rev-vdW-DF2 predicts that the CHCHCHC(C)C* fragmentation step giving CHCHCH* + CCC* on a NiSi(111) slab with an Ni/Si mixed termination (remark: not checked against measurements) has a reaction energy (each species adsorbed separately) of -0.56 eV.
rev-vdW-DF2 on r²SCAN+rVV10 geometries predicts that the reaction Si-O + HF → Si-F + H-O of one molecule with one Si-O bond in amorphous porous organosilicate (SiCOH) with a 2:3 molar ratio of methyl groups to silicon (Si27C18O45H54 structural model) (lowest identified by screening such bonds) (remark: the same calculation in r2SCAN+rVV10 missed its lab check on reaction energies; the glass is a bond-switching model) has a reaction energy (from the free gas and the empty glass, negative if favourable) of -0.63 eV.
rev-vdW-DF2 gives the MoSi2(10-11) surface reaction CH3C(CH3)N* → CH3C(CH2)N* + H* (hexagonal crystal structure, Si-terminated slab) (remark: not checked against measurements) a reaction energy (each species adsorbed separately) of 0.09 eV.
optB88-vdW//r²SCAN+rVV10 gives the reaction MoO2Cl2 → MoO2Cl* + Cl* on hydroxylated (-111) surface of monoclinic ZrO2, with 4.5 bridging OH groups per nm² (1.33 nm² supercell) (remark: not checked against measurements; other bonds change too) a reaction energy (from the separated reactants to the adsorbed products) of -2.32 eV.